[r2SCAN+rVV10] (101) face of alpha-cristobalite SiO2 carrying 4.9 hydroxyls per square nanometre as single silanols, C atom (in C5H9N2, which has no bond to the surface; bonded to 3 H and N; one of 2 alike) of reacted 1,3-dimethylimidazol-2-ylidene (turned into C5H9N2 (with H from the slab, with no bond to the surface)), surface coverage 0.61 nm⁻² (remark: other products may be lower): bond distance R(C–H) = 1.09 Å, bond distance R(C–N) = 1.46 Å, z − z(top heavy atom of the adsorbate-free surface) = 1.3 Å